DFT results

According to DFT-r2SCAN, an In atom (with a share of the trapped electrons; neighbours O at 2.14, 2.16 and 2.19 Å; nearest metal Zn at 2.57 Å; 2.28 Å from the defect) at an O vacancy (charge 0; the missing O was bonded to 1 In, 1 Ga and 2 Zn; nearest metals Zn at 2.1 Å, Ga at 2.2 Å, In at 2.3 Å, Zn at 2.4 Å and Zn at 3.0 Å) in underdense amorphous InGaZnO₄ of density 4.75 g/cm³ (remark: not checked against measurements; a learned potential made the glass; with the core hole its sign may differ) has an initial-state In 1s binding energy relative to the average for indium in the defect-free film of -0.08 eV and an initial-state chemical shift of the In 1s XPS binding energy from the same atom's defect-free value of -0.19 eV.